[HSEsol] Hf3ZrSe3Te5 (P3m1), neutral Se vacancy (site 1 of 3), 48-atom cell: mean density of states in a window of roughly ±0.4 eV centred on EF = 0.190 states/eV per atom
[r2SCAN] orthorhombic NaSrTa₂O₆ (Cmmm, no. 65), neutral oxygen vacancy (V_O) (site 2 of 3), supercell size: 30 atoms: avg. 1NN radial relaxation around the defect (+ outward, − inward) = -0.052 Å, greatest distance moved by any host atom = 0.173 Å
[LDA] tetragonal Pt₄Pd₄Bi (I4/mmm, no. 139), neutral hydrogen at an interstitial site (Hᵢ), supercell size: 27 atoms: mean density of states in a window of roughly ±0.4 eV centred on EF = 0.965 states/eV per atom
[r2SCAN] K2Zn3O4 (C2/c): unit-cell edge length a = 14.74 Å, b = 6.359 Å, unit-cell edge length c = 5.711 Å
[HSE06] tetragonal La₂O (P4/mmm, no. 123), (110) surface, slab thickness = 5.1 Å (remark: doubtful: it includes the strain energy of another functional's geometry): surface formation energy = 0.6 J m-2
[r2SCAN] CaPd2Ga3 (P6/mmm), Ta substituting for Ca, 1 in 6: substitution energy E_sub = 2.8 eV
[r2SCAN] TiNbMoCo (F-43m): mean density of states in a window of roughly ±0.4 eV centred on EF = 0.639 states/eV per atom
[r2SCAN] orthorhombic V₂RhPt₅ (Pbam, no. 55), gold-for-platinum substitution (Au_Pt) (site 1 of 3), 1/20 substitution (remark: doubtful): unit-cell edge length a = 5.505 Å, b = 11.02 Å, unit-cell edge length c = 3.867 Å, mean dopant–neighbour distance over the 12 closest atoms = 2.778 Å, atomic volume change ΔΩ/Ω0 = 0.555 %
[SevenNet-0 (machine-learned potential)] orthorhombic Nb₃As₂P (Imm2, no. 44), neutral phosphorus-on-arsenic antisite defect (P_As) (site 2 of 3), relative to the pure elements, supercell of 36 atoms: formation energy = -0.6 eV
[MACE-MPA-0+D3(BJ) (machine-learned potential)] tetragonal Rb₂ZrCl₆ (rubidium hexachlorozirconate) (I4/m, no. 87): bulk modulus K = 15 GPa
[MACE-MPA-0 (machine-learned potential)] tetragonal Sc₅MnCu₄ (P4/mmm, no. 123): volume = 17 Å³/atom
[HSEsol] orthorhombic Mg₂SiO₄ (magnesium orthosilicate) (Cmc2₁, no. 36), zirconium-for-magnesium substitution (Zr_Mg) (4-fold site), 1/12 substitution: computed width of the largest electronic gap close to EF = 5.328 eV, computed energy gap between occupied and unoccupied states = 0.801 eV, total magnetization of the cell = 2 Bohr magnetons, maximum local spin moment = 0.905 Bohr magnetons; vs lab value: undoped Mg2SiO4 (forsterite, Pnma): band gap 8.7 eV (300 K, normal-incidence specular reflectance)
[rev-vdW-DF2] Zr3TiS8, sheet: CBM depth below vacuum = 5.7 eV
[HSE06] A15 niobium-tin, antimony-for-tin substitution (Sb_Sn), 1/8 substitution: mean density of states in a window of roughly ±0.4 eV centred on EF = 0.931 states/eV per atom
[PBEsol] LaSnO, film, in (100) orientation,, roughly 10 angstroms thick, using the ordered phase's crystallographic axes, outermost lanthanum atoms replaced by lutetium: mean density of states in a window of roughly ±0.2 eV centred on EF = 0.225 states/eV per atom
[HSE06] InGa3AlSb5 (Cm): unit-cell edge length a = 22.87 Å, b = 4.403 Å, unit-cell edge length c = 6.226 Å, calculated density = 5.283 g/cm³, nearest-neighbor distance averaged over all atoms = 2.675 Å, angle between the a and c axes of the conventional cell = 105.8 degrees